unsupported (101) nanosheet comprising 6 cationic layers of t-ZrO2 (P42/nmc), indexed on a 3.6 × 3.6 × 5.2 Å cell, bare, doped with 1 La for Zr and 1 F for O per 45 Å² cell, dopants in the middle layers / r2SCAN+rVV10 (remark: not checked against measurements) / mean change on doping in the bond vectors of cation layer 1, counted from the surface, mean of both faces 0.15 Å / mean change on doping in the bond vectors of cation layer 2, counted from the surface, mean of both faces 0.14 Å / mean change on doping in the bond vectors of cation layer 3, counted from the surface, mean of both faces 0.21 Å
interstitial W atom in borosilicate glass with a B:Si ratio of 4:15, Fermi level at the middle of the band gap / r2SCAN+rVV10 on r2SCAN geometries (remark: not checked against measurements; the glass is a bond-switching model; no lower charge was tried) / energetically favored charge state 0.00 e
NiF2(110), reaction Ni(NH3)* + 2 F* → Ni vacancy + NiF2(NH3)(g) at a top Ni atom (originally bonded to 5 F), 1.20 nm² cell / HSE06-D3(BJ)//r2SCAN+rVV10 (remark: not checked against measurements) / energy to desorb the etch product 5.60 eV
In dopant at the fcc-Cu Σ27[1-10](115) STGB, solute coverage of one atom per 1.00 nm² / r2SCAN (remark: this method missed its lab check) / E_seg at the most favorable segregation site, relative to a substitutional site in bulk Cu (negative if bound) -0.66 eV
Ti2CN in No. 141, Mn_Ti defect, chemically ordered alloy / r2SCAN (remark: not checked against measurements) / Mn impurity formation energy, referenced to bulk Mn and bulk Ti 3.11 eV
the aqueous cleavage of the Ge-Si bond of Ge(SiH3)3-SiH3 (a cluster model of SiGe) by F⁻ with NH4⁺, 3 further explicit waters, etchant at 1 mol/L, its parts already together, an alternative to the lowest path found, direct path with no adduct / ωB97M-V/C-PCM//B3LYP-D4 (remark: this method missed its lab check; ωB97M-V's barriers for Ge and SiGe are far above those from measured etch rates) / effective activation Gibbs energy at 25 °C (maximum rise above the lowest preceding minimum, reactants included) 201.1 kJ/mol
TiAl3 in I4/mmm, Cr migration by the vacancy mechanism, starting from Cr on Al's site and a vacancy of Al, whose lowest pair has Cr moved to Ti's site / r2SCAN (remark: not checked against measurements; an upper bound; activation energies built on it missed their lab check) / Em in the (001) plane 1.21 eV / upper bound on the 3D migration barrier 1.64 eV / energy of the highest solute–vacancy exchange transition state above the lowest-energy solute–vacancy pair 0.92 eV
4H-carborundum in No. 186, (B_C–B_C) defect complex, 4H polytype, charge 0, on the C site with 4 Si at 1.89 Å, atom: Si with 2 C at 1.84 to 1.85 Å and 2 B at 1.97 to 1.98 Å, 2.0 Å from the defect / r2SCAN / Si Bader charge q (ground state) 2.27 e / change in Si Bader charge relative to the perfect crystal -0.46 e
F⁻-induced scission of the Hf–O bond of Hf(OSiH3)2(OH)-OSiH3 (a model cluster for Hf silicate) in water, extra explicit waters: 3, etchant: 1 M, path: new group binds to the metal first / ωB97M-V/SMD//B3LYP-D4 (remark: this method missed its lab check; includes the metal's uptake of water; the metal may hold too few waters; forms with a further bridge, which can be much lower, were left out) / Gibbs free energy of association of the separated reactants into the reactant complex at 25 °C -38.0 kJ/mol / ΔG of TS1 for Hf-F bond formation at 25 °C with respect to the separate reactants -4.0 kJ/mol / relative free energy ΔG of IM1 at 25 °C (bond still intact, new ligand other than water at the metal centre, separated reactants taken as zero) -72.9 kJ/mol / ΔG(TS2, 2 H transfers) vs. separated reactants at 25 °C -32.3 kJ/mol / relative free energy of the bond-intact second intermediate bearing a new non-aqua ligand on the metal (25 °C, sum of isolated reactants set to zero) -42.3 kJ/mol / ΔG‡ for Hf-O bond cleavage via TS3 measured from the separated reactants at 25 °C -9.4 kJ/mol
otherwise bare Y2O3(111) slab in the bixbyite structure carrying 1.5 adsorbed HBr per nm², 1.94 nm² slab cell / r2SCAN+rVV10 / surface-modification-induced change in vacuum level relative to the electrostatic potential at the slab center 0.32 eV
the gas-phase reaction WCl5 + SiH3OH → W(OSiH3)Cl4 + HCl, second reactant: a molecular model of a lone silanol, in its smallest model; surface modeled: silica / transition-state theory with Eckart tunneling on CCSD(T)//ωB97X-D3(BJ) (remark: not checked against measurements; strong spin-orbit coupling is left out; its basis overbinds saddles with such heavy atoms, so the barrier is probably too low) / log₁₀[k∞(100 °C)/(cm³ molec⁻¹ s⁻¹)] -14.1 / log₁₀[k∞(200 °C)/(cm³ molec⁻¹ s⁻¹)] -14.2 / log₁₀[k∞(300 °C)/(cm³ molec⁻¹ s⁻¹)] -14.2 / log₁₀[k∞(400 °C)/(cm³ molec⁻¹ s⁻¹)] -14.2
gas-phase protolysis TS, MoOCl3 + CH3CH(CH3)OH ⟶ MoO(CH3CH(CH3)O)Cl2 + HCl, doublet-state reaction / ωB97X-D3(BJ) / incipient H–Cl bond distance 1.37 Å / Mayer bond order of the incipient H···Cl bond 0.77
Si2N2O in Cmc21, C on N's site next to P on Si's site, charge +1, spin 1/2, about C1 symmetry, nucleus: P with 1 O at 1.56 Å, 2 N at 1.63 to 1.65 Å and 1 C at 1.73 Å, part of the defect, 1.73 Å from the atom with the most spin / DD-PBE0 on HSE06 geometries (remark: the isotropic part lacks core polarization) / ³¹P isotropic hyperfine interaction a_iso -86.9 MHz / ³¹P dipolar HFC A_dip (A∥ = A_iso + 2A_dip) 3.98 MHz
interstitial Zr in amorphous Ta39Al14N47, relaxed from the largest voids, site-averaged / PBEsol on r2SCAN geometries (remark: the same calculation in r2SCAN missed its lab check; a learned potential made the glass; some hops end in hardly any well; other atoms move most in some hops; single hops understate the barrier to diffusion) / minimum single-hop barrier 2.89 eV / solution energy at the easiest hop's saddle against bulk Zr 2.09 eV
wurtzite gallium(III) nitride, (Si_Ga–N_i) defect complex, charge +1, Cs symmetry, local vibrational mode: the 9th highest of 11, in a phonon gap / r2SCAN (remark: its lab check passed, but had no case like this) / isotopic shift in harmonic frequency on replacing the defect's ¹⁴N with ¹⁵N -0.6 cm⁻¹ / ²⁸Si→³⁰Si isotope shift of the harmonic frequency for the defect's Si atom -5.4 cm⁻¹
Co in P63/mmc, in tension along [2-1-13], other stresses relaxed / PBEsol (remark: not checked against measurements; in PBEsol an instability sets in before the peak) / engineering strain corresponding to the ideal tensile strength 10.6 %
H2O2(ad) → 2 OH(ad) on Mo(110) ((CH3)3CN precoverage: 2.9 nm⁻²), slab cell with a surface area of 1.75 nm² / rev-vdW-DF2 (remark: this method missed its lab check on clean surfaces' barriers; no saddle, as the path falls straight to the products; a reactant or product has no intact minimum) / peak energy of the proposed pathway relative to the adsorbed products at infinite separation 5.36 eV / highest energy on the proposed pathway, relative to the vapor-phase reactant -0.72 eV
amorphous In-Ga oxide (In:Ga = 1:2), Ga atom (with a share of the trapped electrons; neighbours O at 1.88, 1.92 and 1.93 Å; nearest metal Ga at 2.53 Å; 2.83 Å from the defect) at interstitial H (charge -1; as a hydroxyl; nearest metals Ga at 2.5 Å, Ga at 2.6 Å, In at 2.6 Å, Ga at 2.8 Å and In at 2.8 Å) / HSE06 ΔSCF on r2SCAN geometries (remark: not checked against measurements; a learned potential made the glass; metals trap two of the electrons, and in HSE06 such forms are almost never as stable as charge +1; includes a lasting rearrangement of the glass; without the cell's charged background, about 0.2 eV higher per unit of positive charge) / gallium 2p core-level binding energy minus its mean value in the film without defects -0.24 eV
Ti adatom on Ti(0001), ε_biax = −3% / r2SCAN+rVV10 (remark: this method missed its lab check on metal adatoms; the clean slab's structure differs between functionals) / E_ads (vs. isolated atom, negative = bound) -4.435 eV
layered hexagonal phase of AlN containing magnesium at 16.7% and hafnium at 16.7% of the cation sites, constrained to stay flat, Al32Mg8Hf8N48 SQS supercell, one configuration, coherent with wurtzite (0001) at -2% biaxial strain / r2SCAN+rVV10 / Al effective coordination number 3.3 / average bond distance of Al to its bonded neighbors 1.802 Å / Mg effective coordination number 3.6 / average bond distance of Mg to its bonded neighbors 1.943 Å / Hf effective coordination number 4.1 / average bond distance of Hf to its bonded neighbors 2.001 Å
hexagonal lanthanum(III) oxide, (Y_La–H_i) defect complex, in the q = -1 charge state / r2SCAN (remark: such values missed their lab check, which had only other elements) / initial-state ΔBE(La 3d) vs. defect-free crystal (single atom at r = 2.2 Å from defect center) -0.01 eV / initial-state ΔBE(La 3d) vs. defect-free crystal (single atom at r = 2.3 Å from defect center) 0.02 eV / initial-state ΔBE(La 3d) vs. defect-free crystal (single atom at r = 2.4 Å from defect center) -0.02 eV / initial-state La 3d core-level binding-energy shift relative to the perfect crystal, averaged over 2 atoms 4.6 Å from the defect center -0.20 eV / initial-state La 3d core-level binding-energy shift relative to the perfect crystal, averaged over 2 atoms 5.4 Å from the defect center -0.20 eV / initial-state ΔBE(La 3d) vs. defect-free crystal (single atom at r = 6.1 Å from defect center) -0.24 eV
m-hafnium dioxide, (Al_Hf–Al_Hf) defect complex, net magnetization 0 μB (q = 0), 1 μB (q = -1), metastable geometry for q = -1 / DD-r2SCAN (remark: a lower electronic state was found; one charge is never the lowest (negative U); the host also self-traps holes; from an extrapolated curve; such barriers missed their lab check, and real ones can be far lower) / Marcus barrier for valence-band hole capture by the -1 charge state 0.09 eV
an extra In atom in amorphous Zr2Al2O7, charge +2, Fermi level at mid-gap, mean over cells' lowest sites / HSE06 on r2SCAN geometries (remark: not checked against measurements; a learned potential made the glass) / solution energy referenced to the isolated In atom -1.11 eV
luzonite-type Ga0.75Al0.25As, Nb_Ga defect, chemically ordered alloy / r2SCAN with HSE06 band edges (remark: less sure for a partly filled d or f shell) / ε(+1/0) − Ev 0.45 eV / Ec − ε(+1/0) 1.22 eV
the reaction Al(CH3)3* → Al(CH3)2* + CH3* on Al-terminated γ-TiAl(110) precovered with 3.7 CH3CH(CH3)O per nm², 1.37 nm² cell / harmonic transition-state theory on RPBE//rev-vdW-DF2 (remark: the layer rearranges into a higher form than its reference, and a lower one may exist; the search may have missed a lower arrangement of the layer; the barrier may be far too high, as the top wasn't joined to the reactant; no saddle, as the path falls straight to the products) / log10 of the site-normalized backward rate constant in s⁻¹ at unit coverages, 300 °C -0.9 / log10 of the reactive sticking coefficient at 300 °C, neglecting site blocking by the layer -24.4
aqueous-phase reaction between SiF3(NHBH2) and HF forming BH2(NH2) and SiF4, un-ionized molecules at 1 M in pure water, without explicit solvation / r2SCAN-D4/SMD//B3LYP-D4 (remark: checked against only a few measurements; the continuum hydrates HF too weakly) / reaction free energy at 25 °C -73.9 kJ/mol
gaseous NbF5(thf), name: pentafluoro(tetrahydrofuran)niobium / ωB97M-V//ωB97X-D3(BJ) / energy change of the cation on relaxation from the neutral geometry (cation consists of weakly bound fragments) -0.98 eV / ΔE_relax (anion, neutral geometry → anion geometry) -0.83 eV
product complex of the gas-phase ligand exchange Ir(acac)(cod) + SiH3N(CH3)2 → Ir(N(CH3)2)(cod) + SiH3OC(CH3)(CHC(CH3)(O)), singlet; acac: acetylacetonate, cod: 1,5-cyclooctadiene / PW6B95-D3(BJ)//ωB97X-D3(BJ) (remark: not checked against measurements) / enthalpy relative to the separated reactants at 298 K -47.6 kJ/mol
2H-aluminium nitride, (Ge_Al–Y_Al) defect complex, charge 0, spin 1/2, about C1 symmetry, nucleus: Al with 4 N at 1.83 to 1.91 Å, 3.19 Å from the atom with the most spin / r2SCAN on HSE06 geometries (remark: this charge is never the stable one) / e²qQ/h of ²⁷Al 3.27 MHz / spin density integrated over the atom's Voronoi cell 0.008 electrons
exchange reaction MoH3Cl2(g) + SiH4(g) → MoH4Cl(g) + SiH3Cl(g) / transition-state theory with Eckart tunneling on PW6B95-D3(BJ)//ωB97X-D3(BJ) (remark: not checked against measurements; a lower saddle may exist) / log₁₀[k∞(100 °C)/(cm³ molec⁻¹ s⁻¹)] -21.9 / log₁₀[k∞(200 °C)/(cm³ molec⁻¹ s⁻¹)] -20.1 / log₁₀[k∞(300 °C)/(cm³ molec⁻¹ s⁻¹)] -18.8 / log₁₀[k∞(400 °C)/(cm³ molec⁻¹ s⁻¹)] -18.0
vacancy-compensated C-doped HfO2 (monoclinic, P21/c) with 1.56% C on anion sites and 1.56% vacancies on O sites, Hf32CO62 cell at its equilibrium lattice parameters / HSE06 (remark: not checked against measurements) / mean high-frequency relative permittivity 4.36
ordered Hf0.5Zr0.5O2 in No. 7, (La_Hf–H_i) defect complex, polar orthorhombic phase, Hf and Zr in alternate (001) planes, charge -1, spin 1/2, about C1 symmetry, nucleus: Hf with 7 O at 2.07 to 2.20 Å, 3.39 Å from the atom with the most spin / PBEsol on HSE06 geometries (remark: this charge is never the stable one) / spin density integrated over the atom's Voronoi cell 0.051 electrons